DFT results

electron-induced heterolytic cleavage CH$_2$SH → HSCH⁺ + H⁻ in the gas phase, parent molecule: sulfanylmethyl radical by ωB97M-V//ωB97X-D3(BJ) (remark: not checked against measurements) -> minimum energy thermochemically required for the reaction at 0 K 11.61 eV
dissociative electron ionisation of an isolated TiH$_2$F molecule giving neutral TiHF, H⁺ and 2 outgoing electrons by ωB97M-V//ωB97X-D3(BJ) (remark: not checked against measurements; an electronic state is unsure) -> minimum energy thermochemically required for the reaction at 0 K 16.13 eV
CHFBr⁻ + F dissociation channel of electron attachment to an isolated CHF$_2$Br molecule by B2GP-PLYP-D3(BJ)//ωB97X-D3(BJ) (remark: not checked against measurements) -> minimum energy thermochemically required for the reaction at 0 K 3.65 eV
gas-phase dissociative ionization e⁻ + RhCp(CO)(PMe3) → RhCp(CO)⁺ + PMe3 + 2 e⁻ by r2SCAN-D4//ωB97X-D3(BJ) (remark: not checked against measurements) -> minimum energy thermochemically required for the reaction at 0 K 9.53 eV
gas-phase ion-pair formation e⁻ + BMe(NEt2) → BMe⁺ + NEt2⁻ + e⁻ by PBE0-D3(BJ)//ωB97X-D3(BJ) (remark: not checked against measurements) -> minimum energy thermochemically required for the reaction at 0 K 12.24 eV
dissociative electron ionisation of an isolated GeF$_3$ molecule giving neutral GeF$_2$, F⁺ and 2 outgoing electrons by r2SCAN-D4//ωB97X-D3(BJ) (remark: not checked against measurements) -> minimum energy thermochemically required for the reaction at 0 K 20.58 eV
the gas-phase dissociative ionization e⁻ + EtCpH → C6H7⁺ (SMILES [CH2]C1=CC=CC1) + CH3 + 2 e⁻, parent molecule: 1-ethylcyclopentadiene by PBE0-D3(BJ)//ωB97X-D3(BJ) -> minimum energy thermochemically required for the reaction at 0 K 9.79 eV
e + BF(OH$_2$) → F + B(OH$_2$)+ + 2e (dissociative ionization, gas phase) by ωB97M-V//ωB97X-D3(BJ) (remark: not checked against measurements; the neutral has a lower form) -> minimum energy thermochemically required for the reaction at 0 K 13.80 eV